DFT results

Q: What does r²SCAN+U give for Li2CoMn7Fe2W4O24 (space group P1) (remark: the magnetic order is undecided)?
A: The largest atomic magnetic moment is 4.12 μ_B, the magnetic polarization J is 0.74 T and the energetic preference for ferromagnetism over the lowest-lying alternative ordering is -67.8 meV per magnetic atom.